| Compound | Space group | Theory | Result |
|---|---|---|---|
| GaNbO4 | #13 | DFT (r2SCAN) | Raman shift of the strongest line 826 cm-1; percentage share of the strongest Raman line in the spectrum's area 22; Raman efficiency (strongest line) 290 ×10⁻⁹ per cm per sr; spectrally integrated Raman efficiency (all bands) 1300 ×10⁻⁹ per cm per sr; directionally averaged high-frequency permittivity 5.02 |
| delta-WN | P-6m2 | DFT (r2SCAN) | Raman shift of the strongest line 458 cm-1 |
| delafossite CuRhO2 | R-3m | DFT (r2SCAN) | Raman shift of the strongest line 657 cm-1; percentage share of the strongest Raman line in the spectrum's area 55; Raman efficiency (strongest line) 3000 ×10⁻⁹ per cm per sr; spectrally integrated Raman efficiency (all bands) 5400 ×10⁻⁹ per cm per sr; directionally averaged high-frequency permittivity 9.72 |
| P4RuSi4 | #1 | DFT (r2SCAN) | Raman shift of the strongest line 256 cm-1; percentage share of the strongest Raman line in the spectrum's area 20; Raman efficiency (strongest line) 1300 ×10⁻⁹ per cm per sr; spectrally integrated Raman efficiency (all bands) 6400 ×10⁻⁹ per cm per sr; directionally averaged high-frequency permittivity 13.46 |